Crystal, Theory, Proportion of atoms substituted into the seed layer by exchange [%]
homoepitaxial Rh(100) film grown at 620 K and 0.5 ML/s, PBE hop and exchange barriers with kinetic Monte Carlo, 0.0